According to HSE06 hybrid DFT, Sn<sub>2</sub>CsBS<sub>6</sub> [P1, No. 1] has a calculated band gap of 3.0 eV.
At the DFT (PBE) level, Cr<sub>2</sub>KCl<sub>5</sub> [P4/mmm, No. 123] shows a calculated band gap of 0.9 eV.
At the HSE06 hybrid DFT level, Tl2PbCl4 [I-42d] shows a calculated band gap of 3.3 eV.
At the r2SCAN+rVV10 level, CsAlGe3O8 [P-3m1, #164] shows a calculated band gap of 4.6 eV.
According to GW (G₀W₀@r2SCAN), scheelite NbLuO<sub>4</sub> has a calculated band gap of 5.8 eV.
According to r2SCAN+rVV10, AgKTe [Pnma, No. 62] has a calculated band gap of 1.0 eV.
At the r2SCAN meta-GGA level, OsReThP<sub>2</sub> [P4/nmm, No. 129] shows a calculated band gap of 0.0 eV.
According to HSE06 hybrid DFT, ScLiTe<sub>2</sub> [P-3m1, No. 164] has a calculated band gap of 1.3 eV.
At the DFT (PBE) level, IrHf<sub>2</sub>Ge [Amm2, No. 38] shows a calculated band gap of 0.0 eV.
At the HSE06 hybrid DFT level, AlRbF<sub>4</sub> [P4/mbm, No. 127] shows a calculated band gap of 9.5 eV.
According to DFT (PBEsol), double perovskite IrCuSr<sub>2</sub>O<sub>6</sub> has a calculated band gap of 0.0 eV.
Experimentally, MgSe (zinc blende, F-43m) has a band gap of 4.05 eV (300 K). According to HSE06 hybrid DFT, wurtzite MgSe [P6<sub>3</sub>mc, No. 186] has a calculated band gap of 3.7 eV.
At the HSE06 hybrid DFT level, KLi4BiI2 [R3m] shows a calculated band gap of 1.6 eV.
According to optB86b-vdW, PdSi<sub>2</sub>S<sub>5</sub> [Amm2, No. 38] has a calculated band gap of 1.4 eV.
According to HSE06 hybrid DFT, Cu<sub>2</sub>BiRbF<sub>8</sub> [I422, No. 97] has a calculated band gap of 4.7 eV.
At the HSE06 hybrid DFT level, PbCdPo<sub>2</sub> [P-42<sub>1</sub>m, No. 113] shows a calculated band gap of 0.3 eV.
At the HSE06 hybrid DFT level, IrTeI [P-3, No. 147] shows a calculated band gap of 1.1 eV.
According to HSE06 hybrid DFT, BeMgLaH<sub>7</sub> [P2<sub>1</sub>2<sub>1</sub>2<sub>1</sub>, No. 19] has a calculated band gap of 3.7 eV.
According to r2SCAN+U, NiTeO4 [Pnc2] has a calculated band gap of 1.6 eV.
According to HSE06 hybrid DFT, MgHfTe3 [Fddd] has a calculated band gap of 0.4 eV.
According to HSE06 hybrid DFT, TiLi<sub>4</sub>S<sub>4</sub> [C2, No. 5] has a calculated band gap of 3.3 eV.
At the HSE06 hybrid DFT level, LaK<sub>2</sub>IO<sub>6</sub> [P-31c, No. 163] shows a calculated band gap of 4.0 eV.
According to HSE06 hybrid DFT, ScAlF6 [Fm-3m] has a calculated band gap of 9.2 eV.
At the HSE06 hybrid DFT level, Bi<sub>3</sub>MgScLi<sub>4</sub> [R3m, No. 160] shows a calculated band gap of 0.3 eV.
According to HSE06 hybrid DFT, Ir3SeBr7 [P3m1] has a calculated band gap of 2.4 eV.
At the HSE06 hybrid DFT level, PtK<sub>2</sub>I<sub>4</sub> [P4/mmm, No. 123] shows a calculated band gap of 2.2 eV.
According to DD-r2SCANH with spin-orbit coupling, TlLaSe2 [P63/mmc] has a calculated band gap of 2.5 eV.
According to DFT (PBE), Lu3S3I2Br [Pmmn] has a calculated band gap of 2.8 eV.
According to HSE06 hybrid DFT, NbTlS<sub>3</sub> [P6<sub>3</sub>mc, No. 186] has a calculated band gap of 0.6 eV.
According to HSE06 hybrid DFT, MgCl<sub>2</sub>O<sub>8</sub> [P-3, No. 147] has a calculated band gap of 8.1 eV.
According to r2SCAN meta-GGA, SnNa<sub>2</sub>SiS<sub>4</sub> [I-42m, No. 121] has a calculated band gap of 2.3 eV.
At the DFT (PBE) level, HfNiTe [P4/nmm, No. 129] shows a calculated band gap of 0.0 eV.